formula	system	method	remark	cell length along the metal-oxygen chain axis [Å]	halogen-bridged lattice constant [Å]	vertical centre-to-centre distance between the highest and lowest atoms [Å]	metal dimerization, long minus short metal-metal distance across the halogen bridges [Å]	2D stress along the M–O chain axis (+ = tension) [N/m]	2D stress along the halide-bridging axis, tensile taken as positive [N/m]
an NbOI2-type monolayer of NbOBr2	at +2% strain along the halogen-bridged axis with the other axis held, relaxed from a polar start	LDA	not checked against measurements; it has no polar well	3.814	7.041	4.12	1.004	0.01	1.30